Computed values

r2SCAN+U predicts that Pb2CoNpO8 (Cmmm) has a n(Pb 6s) per atom summed over filled states of 0.9, a DOS-weighted average of E − E_VBM over occupied Pb 6s states of -7.35 eV, a n(Pb 6p) per atom summed over filled states of 0.8, a DOS-weighted average of E − E_VBM over occupied Pb 6p states of -3.82 eV, a n(Co 3d) per atom summed over filled states of 7.1 and a DOS-weighted average of E − E_VBM over occupied Co 3d states of -2.39 eV.

r2SCAN meta-GGA gives Ir₂Se₃ (R3̄c) a bulk modulus divided by modulus of rigidity of 1.94, a compressional wave velocity of 4.84 km/s, a transverse acoustic velocity of 2.68 km/s, a mean sound velocity v_m of 2.98 km/s, a Debye characteristic temperature of 332 K and a minimum phonon thermal conductivity of 0.79 W m⁻¹ K⁻¹.

r2SCAN+rVV10 gives C15H14N4O4 (P-1) a mean net atomic charge of C from Bader analysis of 0.11 e, a mean net atomic charge of H from Bader analysis of 0.10 e, a mean net atomic charge of O from Bader analysis of -0.50 e and a mean net atomic charge of N from Bader analysis of -0.26 e.

r2SCAN+U gives BaMoF5 (C2/c) a Θ_CW of -19 K.

r2SCAN+rVV10 predicts that CH₄LiO₃P (P2₁/c) has an EFG V_zz (P) of 3.94 ×10²¹ V/m² and an EFG asymmetry parameter η at the P site of 0.60.

r2SCAN+rVV10 gives meridianiite (MgSO₄·11H₂O) a n(H 1s) per atom summed over filled states of 0.4, a DOS-weighted average of E − E_VBM over occupied H 1s states of -6.27 eV, a n(S 3p) per atom summed over filled states of 1.2, a DOS-weighted average of E − E_VBM over occupied S 3p states of -5.63 eV, a n(O 2p) per atom summed over filled states of 5.0 and a DOS-weighted average of E − E_VBM over occupied O 2p states of -2.96 eV.

r2SCAN meta-GGA predicts that TaY₄N₅ (I4) has an Y-4d N(E_F) per eV per Y atom of 0.31, a Ta-5d N(E_F) per eV per Ta atom of 0.52 and a N-2p N(E_F) per eV per N atom of 0.076.

r2SCAN meta-GGA gives PdAgLa₂O₆ (P1̄) a bulk modulus divided by modulus of rigidity of 3.37, a compressional wave velocity of 5.35 km/s, a transverse acoustic velocity of 2.47 km/s, a mean sound velocity v_m of 2.78 km/s, a Debye characteristic temperature of 348 K and a minimum phonon thermal conductivity of 1.0 W m⁻¹ K⁻¹.